Computed values

## Ce$_{5}$Ta$_{2}$O$_{12}$ in C2/m
r²SCAN+U shifted to the HSE06 gap results
refractive index for 589 nm light polarised at an angle of 3° to the b-axis: 0.82
n (λ = 589 nm, E at 12° to c): 2.10
refractive index at 589 nm in a direction 30° from the a axis: 2.18

## SmDyS$_{2}$I$_{2}$ in Pmm2
r²SCAN+rVV10 shifted to the HSE06 gap results
RI at 589 nm (along a): 2.36
refractive index along the b axis at 589 nm: 2.28
refractive index along the c axis at 589 nm: 2.23

## Na$_{3}$P$_{4}$ in R$\bar{3}$c
r²SCAN shifted to the HSE06 gap results
n$_{o}$(589 nm): 3.05
refractive index along the c axis at 589 nm: 2.54

## BaPu(BO$_{3}$)$_{2}$ in R$\bar{3}$
r²SCAN shifted to the HSE06 gap results
n$_{o}$(589 nm): 1.89
refractive index along the c axis at 589 nm: 1.75

## Na$_{3}$Mg$_{2}$F$_{7}$ in I4/mmm
r²SCAN shifted to the HSE06 gap results
n$_{o}$(589 nm): 1.35
refractive index along the c axis at 589 nm: 1.34

## HoAgSe$_{2}$ in P2$_{1}$2$_{1}$2$_{1}$
r²SCAN shifted to the HSE06 gap results
RI at 589 nm (along a): 2.93
refractive index along the b axis at 589 nm: 3.03
refractive index along the c axis at 589 nm: 3.02

## Ca$_{2}$PbBr$_{6}$ in C2/m
r²SCAN+rVV10 shifted to the HSE06 gap results
refractive index at 589 nm in a direction 37° from the a axis: 1.94
refractive index along the b axis at 589 nm: 2.00
n (λ = 589 nm, E at 43° to c): 2.02

## Sr$_{2}$Ca$_{2}$Bi$_{2}$Se in I4/mmm
r²SCAN+rVV10 shifted to the HSE06 gap results
n$_{o}$(589 nm): 3.74
refractive index along the c axis at 589 nm: 3.87

## GdZnPO in R$\bar{3}$m
r²SCAN shifted to the HSE06 gap results
n$_{o}$(589 nm): 2.99
refractive index along the c axis at 589 nm: 3.03

## Ba₂Cs₂S₆U in C2/m
r²SCAN+rVV10 shifted to the HSE06 gap results
refractive index n for 589 nm light polarised almost normal to the a–b plane: 2.15
refractive index at 589 nm in a direction 6° from the a axis: 2.26
refractive index along the b axis at 589 nm: 2.28

## Sr$_{6}$NiRu$_{2}$O$_{12}$ in C2/m
r²SCAN+U shifted to the HSE06 gap results
refractive index along c* at a wavelength of 589 nm: 2.39
RI at 589 nm (along a): 2.69
refractive index along the b axis at 589 nm: 2.71

## CsBaPO$_{4}$ in P2$_{1}$/m
r²SCAN shifted to the HSE06 gap results
refractive index along the b axis at 589 nm: 1.62
n (λ = 589 nm, E at 32° to c): 1.63
refractive index at 589 nm in a direction 19° from the a axis: 1.64

## LaOF in Pnma
r²SCAN shifted to the HSE06 gap results
RI at 589 nm (along a): 1.83
refractive index along the b axis at 589 nm: 1.85
refractive index along the c axis at 589 nm: 1.82

## (ClO2)GeF5 in C2221
r²SCAN+rVV10 shifted to the HSE06 gap results
RI at 589 nm (along a): 1.70
refractive index along the b axis at 589 nm: 1.51
refractive index along the c axis at 589 nm: 1.73

## Li₃S₆Sr₂U in C2/m
r²SCAN shifted to the HSE06 gap results
refractive index n for 589 nm light polarised almost normal to the a–b plane: 2.25
refractive index at 589 nm in a direction 8° from the a axis: 2.26
refractive index along the b axis at 589 nm: 2.27

## NaCuMgS$_{2}$ in P2/c
r²SCAN shifted to the HSE06 gap results
refractive index at 589 nm in a direction 5° from the a axis: 2.13
refractive index n for 589 nm light polarised almost normal to the a–b plane: 2.17
refractive index along the b axis at 589 nm: 2.22

## alluaudite-type KCu$_{4}$(AsO$_{4}$)$_{3}$
r²SCAN shifted to the HSE06 gap results
n (λ = 589 nm, E at 7° to c): 1.78
n(589 nm) nearly ⊥ bc: 1.96
refractive index along the b axis at 589 nm: 2.02

## Mg$_{3}$MnCl$_{8}$ in R$\bar{3}$m
r²SCAN+U+rVV10 shifted to the HSE06 gap results
n$_{o}$(589 nm): 1.76
refractive index along the c axis at 589 nm: 1.73

## RbCu$_{2}$SbBr$_{6}$ in R$\bar{3}$
r²SCAN+rVV10 shifted to the HSE06 gap results
n$_{o}$(589 nm): 2.23
refractive index along the c axis at 589 nm: 1.99

## Cs$_{2}$MnGaS$_{4}$ in Fddd
r²SCAN+rVV10 shifted to the HSE06 gap results
RI at 589 nm (along a): 2.42
refractive index along the b axis at 589 nm: 2.16
refractive index along the c axis at 589 nm: 1.65

## C$_{16}$H$_{15}$NO$_{3}$S$_{2}$ in P$\bar{1}$
r²SCAN+rVV10 shifted to the HSE06 gap results
refractive index for 589 nm light polarised at an angle of 45° to the b-axis: 1.61
n (λ = 589 nm, E at 35° to c): 1.85
refractive index at 589 nm in a direction 22° from the a axis: 2.12

## SrVO3Cl in Pnma
r²SCAN shifted to the HSE06 gap results
RI at 589 nm (along a): 2.00
refractive index along the b axis at 589 nm: 2.15
refractive index along the c axis at 589 nm: 2.07

## ZnAlON in Pca2$_{1}$
r²SCAN shifted to the HSE06 gap results
RI at 589 nm (along a): 2.11
refractive index along the b axis at 589 nm: 1.97
refractive index along the c axis at 589 nm: 2.12

## C17H13BrO2Se in P-1
r²SCAN+rVV10 shifted to the HSE06 gap results
refractive index at 589 nm in a direction 33° from the a axis: 1.80
refractive index for 589 nm light polarised at an angle of 29° to the b-axis: 1.96
n (λ = 589 nm, E at 4° to c): 2.12

## Y4U2O11 in C2
r²SCAN+U shifted to the HSE06 gap results
refractive index at 589 nm normal to the bc plane: 2.10
refractive index along the b axis at 589 nm: 2.13
refractive index along the c axis at 589 nm: 2.16

## Rb$_{2}$NpSi$_{3}$O$_{9}$ in P6$_{3}$/m
r²SCAN shifted to the HSE06 gap results
n$_{o}$(589 nm): 1.62
refractive index along the c axis at 589 nm: 1.64

## Al$_{4}$SnS$_{7}$ in Pc
r²SCAN shifted to the HSE06 gap results
refractive index along the b axis at 589 nm: 2.31
refractive index at 589 nm in a direction 6° from the a axis: 2.34
refractive index n for 589 nm light polarised almost normal to the a–b plane: 2.40

## C$_{28}$H$_{8}$F$_{10}$S$_{4}$ in P$\bar{1}$
r²SCAN+rVV10 shifted to the HSE06 gap results
refractive index for 589 nm light polarised at an angle of 26° to the b-axis: 1.61
refractive index at 589 nm in a direction 28° from the a axis: 2.21
n (λ = 589 nm, E at 17° to c): 5.12

## LiNbO$_{3}$ in Pnma
r²SCAN shifted to the HSE06 gap results
RI at 589 nm (along a): 2.42
refractive index along the b axis at 589 nm: 2.38
refractive index along the c axis at 589 nm: 2.37
experimental value: LiNbO3 (R3c): refractive index 2.2 (at 1500 nm, in the basal plane), refractive index 2.23 (single crystal, at 589 nm, along c)

## Tl$_{3}$InBr$_{4}$ in I4/mmm
r²SCAN+rVV10 shifted to the HSE06 gap results
n$_{o}$(589 nm): 2.49
refractive index along the c axis at 589 nm: 2.48

## Na$_{2}$PdS$_{2}$ in Immm
r²SCAN shifted to the HSE06 gap results
RI at 589 nm (along a): 3.16
refractive index along the b axis at 589 nm: 3.03
refractive index along the c axis at 589 nm: 2.06

## Li5BiSi2O8 in C2
r²SCAN shifted to the HSE06 gap results
n (λ = 589 nm, E at 11° to c): 1.82
refractive index at 589 nm in a direction 13° from the a axis: 1.86
refractive index along the b axis at 589 nm: 1.87